Task: estimate the HSE06 ΔSCF on r2SCAN+rVV10 geometries result for a C atom (in C6H19N3Sb; bonded to 3 H and N; C-N 1.45 Å; one of 4 alike) of reacted Sb(NMe2)3 (turned into C6H19N3Sb (with H from the slab, on O)) on α-cristobalite SiO2(101) slab with single (Q3) silanols at a coverage of 4.9 nm⁻² (surface concentration Γ = 0.61 nm⁻²) (remark: not checked against measurements; other products may be lower; less sure, as electrons probably drifted into a level that the hole pulls down).
Answer: core-level C 1s binding-energy shift (relative to C bonded to 3 H and N in gaseous Sb(NMe2)3) 0.37 eV